We ran r2SCAN+rVV10 on TiSe (space group P63/mmc) (+2.4% biaxial strain in the (0001) plane, other dimensions held) and found that its calculated bandgap is 0.00 eV.
We ran HSE06 on tetragonal Bi2O2Se (space group I4/mmm, no. 139) and found that its calculated bandgap is 0.99 eV.
We ran PBEsol on AgCuPdSn (space group Pm) (+2.4% biaxial strain in the (100) plane, other dimensions held) and found that its calculated bandgap is 0.00 eV.
We ran r2SCAN on trigonal AlInN2 (space group P3m1, no. 156) and found that its calculated bandgap is 0.58 eV. In experiments on Al0.5In0.5N (alloy, wurtzite, P63mc), the optical gap is 2.56 eV (film, sputtered on sapphire, degenerate n-type 10^20-10^21 cm-3, Burstein-Moss shifted).